With r2SCAN meta-GGA, we obtain for BaCa2ZnF8 [P-1] a nearest-neighbour bond length d(Zn–F) of 1.92 Å, a nearest-neighbour bond length d(Ca–F) of 2.25 Å and a nearest-neighbour bond length d(Ba–F) of 2.55 Å. With r²SCAN+rVV10, we obtain for Sc4BiSb2Te [P2/m] an electronic density of states at the Fermi level N(EF) of 0.30 per eV per atom. Calculations on LiY3Si2O8F2 [C2/c] with r2SCAN meta-GGA yield an elastic constant C44 of 67.4 GPa, an elastic constant C55 of 76.4 GPa, an elastic constant C66 of 74.5 GPa, an elastic constant C15 of -2.2 GPa, an elastic constant C25 of -19.6 GPa and an elastic constant C35 of -9.1 GPa. Calculations on C11H9NO2 [P-1] with r²SCAN+rVV10 yield a mean Bader charge on carbon atoms of 0.26 e, a mean Bader charge on hydrogen atoms of 0.08 e, a mean Bader charge on oxygen atoms of -1.18 e and a mean Bader charge on nitrogen atoms of -1.24 e. Calculations on CaHfPd6 [P4/mmm] with r2SCAN meta-GGA (remark: metallic, and in good metals electrons carry most of the heat) yield a B/G ratio of 2.42, a compressional wave velocity of 4.45 km s⁻¹, a shear wave velocity of 2.29 km s⁻¹, a vm of 2.57 km s⁻¹, a θD of 301 K and a minimal lattice thermal conductivity (k_min) of 0.78 W/m·K. With r2SCAN meta-GGA, we obtain for BaMg2Ag4Zn [R-3m] a mean Bader charge on barium atoms of 1.22 e, a mean Bader charge on magnesium atoms of 1.45 e, a mean Bader charge on silver atoms of -1.06 e and a mean Bader charge on zinc atoms of 0.11 e. With r2SCAN meta-GGA, we obtain for LaPt2Si3 [I4/mmm] a Si 3p electron count per atom (filled states) of 2.8 and an occupied Si 3p band center relative to the Fermi level of -3.85 eV. With r2SCAN meta-GGA, we obtain for Mg6Al7 [R-3m] a ρλ along the worst axis of 15.0 ×10⁻¹⁶ Ω m². With r²SCAN+rVV10, we obtain for Cs2LiBiCl6 [Fm-3m] an E_form of -1.94 eV per atom. With r2SCAN meta-GGA, we obtain for MnCoB2 [P21/m] an elastic constant C46 of -2.9 GPa. Calculations on NdAgSn [P63mc] with r2SCAN meta-GGA yield an ε2 at 3 eV excluding the intraband (Drude) term of 13 and an ε2 at 5 eV excluding the intraband (Drude) term of 7.6. Calculations on Rb2CeU3O12 [R-3m] with r2SCAN meta-GGA yield an E_form of -3.15 eV per atom. Calculations on recoil-free γ-ray resonance absorption by antimony-121 in Zr5SnSb2 [I4/mcm] with r2SCAN meta-GGA yield an isomer shift at Sb nuclei (InSb standard) of 2.23 mm/s, a quadrupole coupling eQV_zz at the Sb site of -5.78 mm/s, a principal component of the electric field gradient at the antimony site of 13.2 ×10²¹ V/m² and an EFG asymmetry parameter η at the Sb site of 0.68. Calculations on KNaAgSb [P21/m] with r²SCAN+rVV10 yield a ⟨V_Bader⟩(K) of 22.8 Å3, a ⟨V_Bader⟩(Na) of 11.5 Å3, a ⟨V_Bader⟩(Ag) of 30.5 Å3 and a ⟨V_Bader⟩(Sb) of 52.8 Å3. Calculations on K4BeAs2 [R-3m] with r²SCAN+rVV10 yield a bulk elastic modulus of 18 GPa. With HSE06 hybrid DFT, we obtain for C6H6AgClO4 [Cmcm] a calculated minimum direct energy gap of 4.47 eV and a calculated energy gap including spin-orbit interaction of 4.28 eV. Calculations on SnGeO3 [C2/c] with r²SCAN shifted to the HSE06 gap yield a refractive index nb at 589 nm of 2.10, a principal refractive index at 589 nm (18° from a) of 2.15 and a refractive index at 32° from [001] at a wavelength of 589 nm of 2.21. With r2SCAN meta-GGA, we obtain for Cs3EuF7 [Cm] a ⟨V_Bader⟩(Cs) of 36.4 Å3, a ⟨V_Bader⟩(Eu) of 13.8 Å3 and a ⟨V_Bader⟩(F) of 17.1 Å3. Calculations on Fe7Co [P4/mmm] with r2SCAN meta-GGA yield an E_form of -0.06 eV per atom. With r2SCAN meta-GGA, we obtain for ScZr2As2 [P4/mbm] a σ_abs/V for a small spherical nanoparticle in water at λ = 400–700 nm of 13 μm²/μm³ and a σ_abs/V for a small spherical nanoparticle in water at λ = 700–1350 nm of 5.1 μm²/μm³. Calculations on C12H8Ag2N8O6 [C2/c] with r²SCAN+rVV10 yield an electron DOS effective mass of 7.8 m0, an electron effective density of states (Nc) at 300 K of 5.4e+20 cm⁻³, a splitting between the lowest and second-lowest conduction bands of 0.00 eV, a hole effective mass mh* of 7.7 m0, a DOS effective mass m*_DOS (holes) of 5.7 m0 and an effective valence band density of states (300 K) of 3.4e+20 cm⁻³. With r2SCAN meta-GGA, we obtain for BaCu2Zn [Pmmn] a plasma energy ħω_p of 4.34 eV, a root mean square (RMS) electron velocity on the Fermi surface of 5.37 ×10⁵ m/s, a λ × ρ0 of 15.8 ×10⁻¹⁶ Ω m², an ωp,min of 1.94 eV, a maximum plasma energy ħω_p of 5.16 eV and a ρλ along the most favorable axis of 11.5 ×10⁻¹⁶ Ω m². Calculations on Ba3Pd2Sn4 [C2/m] with r2SCAN meta-GGA (remark: metallic, and in good metals electrons carry most of the heat) yield a B/G ratio of 2.13, a compressional wave velocity of 3.31 km s⁻¹, a shear wave velocity of 1.78 km s⁻¹, a vm of 1.99 km s⁻¹, a θD of 186 K and a minimal lattice thermal conductivity (k_min) of 0.38 W/m·K. Calculations on Bi2FeAlO6 [R3] with r²SCAN+U yield a bulk elastic modulus of 120 GPa.